Simulation summary

La₂Ni₄Ge₃Si [P4̄m2, No. 115]; r2SCAN meta-GGA; average imaginary part of the interband relative permittivity (800–2500 nm): 29
Hf2Co3Ru [R-3m]; r2SCAN meta-GGA; average imaginary part of the interband relative permittivity (800–2500 nm): 49
CoPdSb₄ [P2/m, No. 10]; r2SCAN meta-GGA; average imaginary part of the interband relative permittivity (800–2500 nm): 23
Y₂Sc₃Si₄ [P2₁/c, No. 14]; r2SCAN meta-GGA; average imaginary part of the interband relative permittivity (800–2500 nm): 22
TiAu₄ [Immm, No. 71]; r2SCAN meta-GGA; average imaginary part of the interband relative permittivity (800–2500 nm): 27
CaCu₄Al₈ [I4/mmm, No. 139]; r2SCAN meta-GGA; average imaginary part of the interband relative permittivity (800–2500 nm): 53
Pd₄Cu₄Zn [I4/mmm, No. 139]; r2SCAN meta-GGA; average imaginary part of the interband relative permittivity (800–2500 nm): 24
La₂GaSi₂ [C2/m, No. 12]; r2SCAN meta-GGA; average imaginary part of the interband relative permittivity (800–2500 nm): 30